## oxygen vacancy near the interface between Al2O3 and In-terminated InP(001), 4.6 Å into the amorphous Al2O3 from interface 1, the upper cation-terminated (001) face of InP against Al2O3, at a site bonded to 3 Al
HSE06 results
remark: one site in one model; one charge is only metastable; a charge may be bound only by the small cell; a lower structure may be missing; this method missed its lab check
thermodynamic charge transition level ε(+2/+1) referenced to the InP valence band maximum: 2.82 eV
(+2/+1) charge transition level below the CBM of InP: -1.50 eV
thermodynamic charge-state transition energy (+2/+1) measured from the valence band top of amorphous Al2O3: 4.33 eV
thermodynamic transition level (+2/+1), energy below the conduction band minimum of amorphous Al2O3: 1.11 eV
thermodynamic charge transition level ε(+2/0) referenced to the InP valence band maximum: 2.67 eV
(+2/0) charge transition level below the CBM of InP: -1.35 eV

## As vacancy near the pseudomorphic In0.5Ga0.5As/InP(001) interface, 3.7 Å into the In0.5Ga0.5As from interface 1, at a site bonded to 2 Ga + 2 In
HSE06 results
remark: one site in one model; one charge is only metastable; not converged with the cell's size; this method missed its lab check
thermodynamic charge transition level ε(0/-1) referenced to the InP valence band maximum: 1.14 eV
(0/-1) charge transition level below the CBM of InP: 0.18 eV
thermodynamic charge transition level ε(-1/-2) referenced to the In0.5Ga0.5As valence band maximum: 1.18 eV
(-1/-2) charge transition level below the CBM of In0.5Ga0.5As: -0.66 eV
thermodynamic charge transition level ε(-1/-2) referenced to the InP valence band maximum: 1.64 eV
(-1/-2) charge transition level below the CBM of InP: -0.32 eV